Computed values

| Compound | Space group | System | Method | Remark | Result |
|---|---|---|---|---|---|
| BaSrCrO4 (010) surface | P21/m, No. 11 | 5.8 Å thin film | HISS | - | largest on-site spin moment 1.627 μ_B |
| BaCo3NiO8 | R-3m, No. 166 | - | r²SCAN | - | largest on-site spin moment 0.280 μ_B |
| Ba2V3O9 | P21, No. 4 | - | r2SCAN+D3(BJ)-ATM | - | largest on-site spin moment 0.768 μ_B |
| KCeSiS4 | P21/m, No. 11 | - | PBEsol+SOC | doubtful: the moment doesn't fit the electron count, so bands are partly filled on this k-mesh | largest on-site spin moment 0.906 μ_B; maximum magnitude of the site-projected orbital moment 0.792 μ_B |
| WMnPd14 | P4/mmm, No. 123 | neutral Pd-site vacancy (site 3 of 5), periodic cell with 32 atoms | HISS | - | largest on-site spin moment 4.549 μ_B |
| HCoOCl (11-20) surface | P63mc, No. 186 | 8.2 Å thin film | PBEsol | - | largest on-site spin moment 2.499 μ_B |
| NaVF4 (001) surface | P21/c, No. 14 | 11.0 Å thin film | HISS | - | largest on-site spin moment 1.622 μ_B |
| LuCr4Al8 | I4/mmm, No. 139 | neutral Cr-on-Al antisite (14-fold site), periodic cell with 26 atoms | PBEsol | doubtful | largest on-site spin moment 0.682 μ_B |
| NaBrF2 | P63/mmc, No. 194 | Br-site Te, 1 out of 8 | Hartree-Fock | - | largest on-site spin moment 0.795 μ_B |
| thallium cobalt trichloride (10-10) surface | P63/mmc, No. 194 | 11.7 Å thin film | HSE06 | - | largest on-site spin moment 2.689 μ_B |
| Mg2MnCl6 | C2/m, No. 12 | - | r2SCAN+rVV10 | - | largest on-site spin moment 4.560 μ_B |
| Sr2GdO4 | Pbam | - | HISS | - | largest on-site spin moment 6.824 μ_B |
| BaRuO4 | I41/a, No. 88 | - | TASK | not the ground state | largest on-site spin moment 1.148 μ_B |
| CmCl3 | P63/m | - | HISS | - | largest on-site spin moment 6.797 μ_B |
| Rb3KAu2Sb2 | Pm, No. 6 | neutral K-site vacancy, periodic cell with 32 atoms | DD-r2SCANH | - | largest on-site spin moment 0.191 μ_B |
| MnSb2S4 | P-1 | - | LDA | not the ground state | largest on-site spin moment 4.155 μ_B |
| Cs2UI6 | P-3m1 | - | PBEsol | - | largest on-site spin moment 2.123 μ_B |
| Fe5O8 (110) surface | C2/m, No. 12 | 4.8 Å thin film | HSE06 | - | largest on-site spin moment 4.109 μ_B |
| Cs2CrF6 | Fm-3m | (110) surface, 6.3 Å film | HSE06 | - | largest on-site spin moment 1.938 μ_B |
| Sc3RhCo2 | P4/mmm, No. 123 | - | N12 | - | largest on-site spin moment 0.000 μ_B |
| Gd3SbO3 | C2/m, No. 12 | Gd-site Ba (site 2 of 3), 8.33% Ba substitution | HSE03 | not the ground state | largest on-site spin moment 6.929 μ_B |
| V2CrRh5 | Amm2 | - | r²SCAN | not the ground state; doubtful: two programs disagree under PBEsol | largest on-site spin moment 2.805 μ_B |
| HfVS4 | P-3m1, No. 164 | - | HSEsol | - | largest on-site spin moment 1.242 μ_B |
| MnS6F2 | C2/m, No. 12 | freestanding sheet, 1-layer slab | r2SCAN+rVV10 | not the ground state | largest on-site spin moment 4.379 μ_B |
| Nb5CrCN5 | Pm, No. 6 | - | HISS | not the ground state | largest on-site spin moment 3.041 μ_B |
| SrMn2F6 | P-31m, No. 162 | - | r²SCAN | - | largest on-site spin moment 4.432 μ_B |
| FeOBr | P2/c | neutral Br interstitial, 24-atom cell | HSE06 | - | largest on-site spin moment 4.013 μ_B |
| K2IrO4 | C2/m, No. 12 | neutral O-site vacancy (next to 1 Ir), periodic cell with 28 atoms | r2SCAN+D3(BJ)-ATM | doubtful: differences from other cells or methods may come from unequal k-meshes, smearings or other settings | largest on-site spin moment 0.660 μ_B |
| stannite CZGeS | - | Ge-site W, 1 out of 4 | HSE06 | doubtful: differences from other cells or methods may come from unequal k-meshes, smearings or other settings | largest on-site spin moment 1.164 μ_B |
| Ni4ZnO5 (100) surface | C2/m, No. 12 | 8.5 Å thin film | HISS | not the ground state | largest on-site spin moment 1.738 μ_B |
| Rb4CuSi2O7 | P-1, No. 2 | - | LDA | - | largest on-site spin moment 0.483 μ_B |
| Cs6Ca6SeI17 | Cm | - | PBEsol | - | largest on-site spin moment 0.615 μ_B |